DFT results

Task: estimate the HSE06 result for Cs₂TlSb [P2₁/m].
Answer: theoretical energy gap 0.8 eV